Crystal & System & Theory & Nearest-neighbour Er–As distance, charge state 0 [Å] & Er displacement from the ideal lattice site, charge state 0 [Å] \\
\hline
CuAu-I GaAlAs$_2$ & erbium at the aluminum position, ordered alloy & HSE06 & 2.71 & 0.02 \\